Computed values

## Ca₃Mo₂Si₄O₁₄ (No. 15)
r²SCAN+U results
hole effective mass along the c axis: 2.7 m₀

## ZrCoPtZn (No. 216)
r2SCAN results
imaginary part of the dielectric constant due to interband transitions at 0.5 eV: 66
imaginary part of the dielectric constant due to interband transitions at 0.75 eV: 28
imaginary part of the dielectric constant due to interband transitions at 1 eV: 18
imaginary part of the dielectric constant due to interband transitions at 1.25 eV: 17
imaginary part of the dielectric constant due to interband transitions at 1.5 eV: 18
imaginary part of the dielectric constant due to interband transitions at 2 eV: 19